Calculated properties

RPBE//r2SCAN+rVV10 gives the reaction HF(g) → HF(surface, split or whole) on initially bare diamond(100), with symmetric dimers (2×1), after adsorbing 4.0 HF per nm² (1.01 nm² cell) (remark: r2SCAN+rVV10 missed its lab check on metals; r2SCAN+rVV10's magnetism here may be an artefact) a ΔEr averaged over coverage from 0 to this value of -2.73 eV and an interval-averaged reaction energy (coverage from 1.0/nm² to the current coverage) of -2.74 eV.

rev-vdW-DF2//r2SCAN+rVV10 predicts that the reaction F(g) → F(surface) on Rh(111) + 12.1 F/nm² (adsorbed on the bare surface) (0.75 nm² cell) (remark: r2SCAN+rVV10 missed its lab check; a rebuilt layer, which a real surface needn't reach; r2SCAN+rVV10's magnetism here may be an artefact) has a ΔEr averaged over coverage from 0 to this value of -3.49 eV.

RPBE//r2SCAN+rVV10 predicts that the reaction H2S(g) → S(surface) + H2(g) on S-covered CoSi2(111), Si-Co-Si trilayer terminated (0.9 S per nm², starting from the bare surface) (1.10 nm² cell) (remark: not checked against measurements) has a ΔEr averaged over coverage from 0 to this value of -0.72 eV.

r2SCAN+rVV10 predicts that the reaction 1/2 S2(g) → S(surface) on Ir(100) + 10.2 S/nm² (adsorbed on the bare surface) (1.18 nm² cell) (remark: this method missed its lab check) has a ΔEr averaged over coverage from 0 to this value of -2.62 eV and an interval-averaged reaction energy (coverage from 6.8/nm² to the current coverage) of -0.67 eV.

r2SCAN+rVV10 gives the reaction N(surface) + 3 HBr(g) → 3 Br(surface) + NH3(g) on initially clean β-Si3N4(10-10) with 1.5 N/nm² replaced by Br (3 Br per N) (1.32 nm² cell) (remark: not checked against measurements; a rebuilt layer, which a real surface needn't reach) a ΔEr averaged over coverage from 0 to this value of -5.51 eV and an interval-averaged reaction energy (coverage from 0.8/nm² to the current coverage) of -3.92 eV.

r2SCAN+rVV10 gives the reaction H2O(g) → O(surface) + H2(g) on Ge(100)-(2×1), with one Cl on each dimer atom, after adsorbing 6.3 O per nm² (1.28 nm² cell) (remark: this method missed its lab check on metals; a rebuilt layer, which a real surface needn't reach) a ΔEr averaged over coverage from 0 to this value of -0.04 eV.

HSE06//r2SCAN+rVV10 gives the reaction O(surface) + F2(g) → 2 F(surface) + 1/2 O2(g) on initially bare rutile SnO2(110), after replacing 3.1 O per nm² by 2 F each (1.29 nm² cell) (remark: not checked against measurements; sensitive to the slab's thickness) a ΔEr averaged over coverage from 0 to this value of -4.94 eV.

RPBE//r2SCAN+rVV10 gives the reaction HF(g) → HF(surface, split or whole) on fluorinated anatase TiO2(101), with 5.2 terminal F and 5.2 bridging F per nm², after adsorbing 5.2 HF per nm² (1.16 nm² cell) (remark: not checked against measurements; a rebuilt layer, which a real surface needn't reach) a ΔEr averaged over coverage from 0 to this value of -0.62 eV and an interval-averaged reaction energy (coverage from 3.4/nm² to the current coverage) of -0.86 eV.

RPBE//r2SCAN+rVV10 predicts that the reaction 1/2 S2(g) → S(surface) on initially bare 4H-SiC(11-20), after adsorbing 3.7 S per nm² (1.07 nm² cell) (remark: r2SCAN+rVV10 missed its lab check on metals) has a ΔEr averaged over coverage from 0 to this value of -1.96 eV and an interval-averaged reaction energy (coverage from 0.9/nm² to the current coverage) of -2.03 eV.

rev-vdW-DF2//r2SCAN+rVV10 gives the reaction O(g) → O(surface) on O-covered InP(110) at a coverage of 8.2 O atoms/nm², starting from the clean surface (1.47 nm² cell) (remark: r2SCAN+rVV10 missed its lab check on metals; a rebuilt layer, which a real surface needn't reach) a ΔEr averaged over coverage from 0 to this value of -6.08 eV.

HSE06//r2SCAN+rVV10 gives the reaction HCl(g) → HCl(surface, split or whole) on TiO2-terminated tetragonal SrTiO3(001), initially clean, with 9.9 HCl nm⁻² adsorbed (1.21 nm² cell) (remark: not checked against measurements; a rebuilt layer, which a real surface needn't reach) a ΔEr averaged over coverage from 0 to this value of -1.09 eV and an interval-averaged reaction energy (coverage from 7.4/nm² to the current coverage) of -0.36 eV.

rev-vdW-DF2//r2SCAN+rVV10 gives the reaction O(surface) + 1/2 S2(g) → S(surface) + 1/2 O2(g) on initially bare α-Al2O3(0001), after replacing 5.1 O per nm² by S (1.37 nm² cell) (remark: not checked against measurements; a rebuilt layer, which a real surface needn't reach) a ΔEr averaged over coverage from 0 to this value of 2.22 eV.

RPBE//r2SCAN+rVV10 gives the reaction 1/2 S2(g) → S(surface) on Nb(110) + 6.5 S/nm² (adsorbed on the bare surface) (0.92 nm² cell) (remark: r2SCAN+rVV10 missed its lab check) a ΔEr averaged over coverage from 0 to this value of -3.37 eV and an interval-averaged reaction energy (coverage from 4.3/nm² to the current coverage) of -2.75 eV.

RPBE//r2SCAN+rVV10 gives the reaction 1/2 F2(g) → F(surface) on initially bare GaN(10-10), after adsorbing 8.1 F per nm² (0.99 nm² cell) (remark: not checked against measurements; a rebuilt layer, which a real surface needn't reach) a ΔEr averaged over coverage from 0 to this value of -3.21 eV and an interval-averaged reaction energy (coverage from 6.1/nm² to the current coverage) of -3.64 eV.

r2SCAN+rVV10 predicts that the reaction Br(g) → Br(surface) on Ru(10-10) + 13.1 Br/nm² (adsorbed on the bare surface) (0.92 nm² cell) (remark: this method missed its lab check; a rebuilt layer, which a real surface needn't reach; r2SCAN+rVV10's magnetism here may be an artefact) has a ΔEr averaged over coverage from 0 to this value of -2.83 eV.

rev-vdW-DF2//r2SCAN+rVV10 gives the reaction F(g) → F(surface) on O-precovered W(110) (θ_O = 0.5 ML, 2×1, threefold hollows) after F adsorption to a coverage of 7.1 nm⁻² (1.13 nm² cell) (remark: r2SCAN+rVV10 missed its lab check; a rebuilt layer, which a real surface needn't reach) a ΔEr averaged over coverage from 0 to this value of -4.81 eV.

rev-vdW-DF2//r2SCAN+rVV10 predicts that the reaction F(g) → F(surface) on F-covered ZrN(100) at a coverage of 14.3 F atoms/nm², starting from the clean surface (0.84 nm² cell) (remark: not checked against measurements; a rebuilt layer, which a real surface needn't reach; the slab may be too thin) has a ΔEr averaged over coverage from 0 to this value of -5.56 eV.

r2SCAN+rVV10 predicts that the reaction HBr(g) → HBr(surface, split or whole) on GaAs(110) (initially clean) + 2.2 HBr(ads) per nm² (1.35 nm² cell) (remark: this method missed its lab check on metals) has a ΔEr averaged over coverage from 0 to this value of -1.58 eV and an interval-averaged reaction energy (coverage from 0.7/nm² to the current coverage) of -1.63 eV.

HSE06//r2SCAN+rVV10 gives the reaction F(g) → F(surface) on Si(111), with one F on each top Si atom, after adsorbing 1.7 F per nm² (1.15 nm² cell) (remark: r2SCAN+rVV10 missed its lab check on metals; a rebuilt layer, which a real surface needn't reach) a ΔEr averaged over coverage from 0 to this value of -3.95 eV.

RPBE//r2SCAN+rVV10 gives the reaction 1/2 O2(g) → O(surface) on Au(111) + 27.5 O/nm² (adsorbed on the bare surface) (0.87 nm² cell) (remark: r2SCAN+rVV10 missed its lab check; a rebuilt layer, which a real surface needn't reach) a ΔEr averaged over coverage from 0 to this value of 0.26 eV and an interval-averaged reaction energy (coverage from 20.6/nm² to the current coverage) of 0.30 eV.

r2SCAN+rVV10 gives the reaction OH(surface) + 1/2 F2(g) → F(surface) + 1/2 O2(g) + 1/2 H2(g) on hydroxylated MgO(111), with 13.1 bridging OH per nm², after replacing 6.6 OH per nm² by F (0.92 nm² cell) (remark: not checked against measurements) a ΔEr averaged over coverage from 0 to this value of -1.16 eV.

rev-vdW-DF2//r2SCAN+rVV10 predicts that the reaction O(g) → O(surface) on (010) surface of NiSi (indexed in Pnma with b as the shortest axis), initially clean, following adsorption of 10.6 oxygen atoms per nm² (1.13 nm² cell) (remark: not checked against measurements; a rebuilt layer, which a real surface needn't reach; the starting surface has a lower form) has a ΔEr averaged over coverage from 0 to this value of -6.97 eV.

rev-vdW-DF2//r2SCAN+rVV10 gives the reaction Cl(g) → Cl(surface) on Cl-covered In0.5Ga0.5As(110) at a coverage of 5.5 Cl atoms/nm², starting from the clean surface (1.46 nm² cell) (remark: r2SCAN+rVV10 missed its lab check on metals; a rebuilt layer, which a real surface needn't reach; the alloy is an ordered stand-in) a ΔEr averaged over coverage from 0 to this value of -3.18 eV.

rev-vdW-DF2//r2SCAN+rVV10 gives the reaction O(surface) + 2 HCl(g) → 2 Cl(surface) + H2O(g) on hexagonal La2O3(0001) surface, bare to begin with, after 3.3 O per nm² were each replaced by 2 Cl (1.20 nm² cell) (remark: not checked against measurements; a rebuilt layer, which a real surface needn't reach) a ΔEr averaged over coverage from 0 to this value of -2.79 eV and an interval-averaged reaction energy (coverage from 1.7/nm² to the current coverage) of -3.23 eV.